Computed values

Fe₂CoNi [I4̄m2, tetragonal], (1 0 0)-oriented surface, slab thickness = 3.5 Å by MEAM (force field) => surface energy σ 2.19 J m⁻²